Simulation summary

| compound | space group | system | method | near-Fermi-level density of states (DOS, window half-width ≈ 0.4 eV) [states/eV per atom] |
|---|---|---|---|---|
| Sc3GaCN | P-3m1 | Cd substituting for Ga, 1 in 6 | BEEF-vdW | 0.582 |
| CuAgLa2 | Pmn21, orthorhombic | Au_{Ag} center, 1 in every 8 substituted | DFT-PBEsol | 0.964 |